compound & theory & remark & log₁₀[k$_{∞}$(100 °C)/(cm³ molec⁻¹ s⁻¹)] & log₁₀[k$_{∞}$(200 °C)/(cm³ molec⁻¹ s⁻¹)] & log₁₀[k$_{∞}$(300 °C)/(cm³ molec⁻¹ s⁻¹)] & log₁₀[k$_{∞}$(400 °C)/(cm³ molec⁻¹ s⁻¹)] \\
\hline
gas-phase formation of Si(NH$_{2}$)$_{4}$ and CH$_{3}$OH from Si(NH$_{2}$)$_{3}$(OCH$_{3}$) and NH$_{3}$ by protonolysis & transition-state theory with Eckart tunneling on PW6B95-D3(BJ)//ωB97X-D3(BJ) & the same calculation in ωB97M-V missed its lab check on rates & -30.7 & -27.3 & -25.0 & -23.3 \\